Simulation summary

Calculations on H (Pa-3) (at 3 GPa) with HSE06+D3 yield a mean distance to the nearest neighbour of 0.742 Å, a shortest distance from H to its first shell of neighbours of 0.742 Å and a longest distance from H to its first shell of neighbours of 0.742 Å.